Calculated properties

[LDA] molybdenum dinitride (MoN2) (P-6m2), (11-20) surface, 5.8 Å thick film: computed band gap = 0.0 eV
[HSE06] BaCu2Al, (10-10)-oriented film, ≈7-Å-thick layer with the outermost Cu substituted by Co, indices in the ordered crystal's lattice basis: computed band gap = 0.0 eV
[PBEsol] CaPdNiP2(1 0 0) (I-4m2), 4.0 Å thick film: computed band gap = 0.0 eV
[HSE06] MnAu6CdAg (Cm): computed band gap = 0.0 eV
[rVV10] Bi2S2Te (R-3m), two-dimensional crystal, 1L nanosheet: computed band gap = 1.1 eV
[HSE06] Ag2In5Sn(0 1 0) (Cm), 4.8 Å thick film: computed band gap = 0.0 eV
[HSE06] Fe4PtPd2Ni3 (P4mm): computed band gap = 0.0 eV
[HSE06] HfNiGe(1 0 0) (Pnma), 12.9 Å thick film: computed band gap = 0.0 eV